Calculated properties

When CdSiP2 (space group I-42d) is calculated with r²SCAN, the volume is 21.2 Å³/atom. When As2 Sn1 Y1 (space group No. 123) is calculated with PET-OMAD-S (machine-learned potential), the volume is 24.0 Å³/atom. We ran r²SCAN on CdHgZn2S4 (space group P3m1) (remark: doubtful) and found that its κL along the c axis at 300 K is 1.116 W/m-K. When Se5S3 (space group P1) (at 8 GPa) is calculated with HSE06+D3 (remark: without LO-TO splitting), the highest-frequency Γ mode without LO–TO splitting is 438 1/cm. When Lu1 Os2 Si2 (space group No. 139) is calculated with PET-OMAD-S (machine-learned potential), the modulus of rigidity (Hill average) is 68.65 GPa, the modulus of elasticity (Hill average) is 181.9 GPa, the highest Γ-point phonon frequency of the simulation cell is 456.3 1/cm, the isotropic Poisson ratio (VRH) is 0.325, the longitudinal sound velocity vl (polycrystalline) is 4.577 km s⁻¹ and the aggregate shear-wave velocity VS is 2.331 km s⁻¹. We ran DFT-LDA on Cu1 F1 Mg1 Te1 (space group No. 129) and found that its volume is 15.9 Å³/atom. When C6 Hf1 Si2 V3 (space group No. 156) is calculated with HSE, the C33 is 363.2 GPa, the C44 is 48.35 GPa, the isotropic Poisson ratio (VRH) is 0.328, the longitudinal sound velocity vl (polycrystalline) is 7.586 km s⁻¹, the aggregate shear-wave velocity VS is 3.840 km s⁻¹ and the Debye temperature from elastic wave velocities is 565.9 K. When Br2 Hg1 I2 Ti2 (space group No. 12) is calculated with HSEsol (remark: doubtful: it includes the strain energy of another functional's geometry), the alloy formation enthalpy from the C2/m parent compounds Ti2HgBr4 and Ti2HgI4 is 5.048 meV per atom.